Simulation summary

LDA on r2SCAN+rVV10 geometries predicts that a free-standing (001) film of 6 cation layers cut from monoclinic (P21/c) ZrO2 (2×1 cell, bare, doped with 1 Hf for Zr per 54 Å² cell, dopants in the middle layers) (remark: not checked against measurements) has a solution energy (taking up monoclinic HfO2 and giving off monoclinic ZrO2) of 0.036 eV per Hf and a doping-induced change in vacuum-level offset (absolute value) of 0.01 eV.